Calculated properties

Calculations on CsKFe4As4 (space group Cmmm) with PBE yield a net magnetic moment of 0.31 μB/atom.

With rSCAN, we obtain for RhCu2 (space group I4/mmm) (remark: doubtful) a net magnetic moment of 0.22 μB/atom.

With PBE, we obtain for antiperovskite Mn3PdN (space group Pm-3m) (spins alternating (111) planes) (remark: doubtful) a net magnetic moment of 0.00 μB/atom.

Calculations on Heusler MnCo2Ga with PW91 yield a net magnetic moment of 1.03 μB/atom. Experiment gives it a saturation moment per atom of 1.01 μB (L21, spontaneous magnetisation at 4.2 or 5 K).

Calculations on Cu3Au-type MnZn3 with rSCAN (remark: not the ground state) yield a net magnetic moment of 0.80 μB/atom.

With r2SCAN, we obtain for CoAl2B6 (space group R-3m) (remark: not the ground state) a net magnetic moment of 0.25 μB/atom.

With PBE+U, we obtain for Ba3Ir2CrO9 (space group P63/mmc) a net magnetic moment of 0.00 μB/atom.

Calculations on Fe2As (space group P4/nmm) (spins ferromagnetic) with SCAN yield a net magnetic moment of 1.61 μB/atom.